Calculated properties

r2SCAN+rVV10 run on Hf2As4O13F2 (space group C2) finished: barrier height for layer gliding = 7.77 meV Å⁻², interlayer slip barrier (harder-to-shear interface if there are two) = 7.77 meV Å⁻²
r2SCAN+D4 run on Cd2LiTe2F13 (space group P1) finished: barrier height for layer gliding = 12.24 meV Å⁻², interlayer slip barrier (harder-to-shear interface if there are two) = 12.24 meV Å⁻²